Simulation summary

Within PBEsol, BiTaSe₄ (space group Pnna) is found to have a heat of formation of -0.38 eV per atom.